Simulation summary

* (110) B19 TiAu martensite surface, 7.3 Å slab: DFT (r2SCAN) calculated band-gap energy 0.00 eV
* CuAl2 in Cmmm, neutral Cu vacancy, 36-atom cell: DFT (PBE) electronic density of states near the Fermi level (within about 0.4 eV) 0.355 states/eV per atom
* (110) Na2S surface in Fm-3m, #225, 20.3 Å slab: DFT-LDA calculated minimum vertical band gap 2.332 eV
* ScSbSe2Te in R3m, sheet, 2 layers: PBE+D3(BJ) calculated minimum vertical band gap 0.477 eV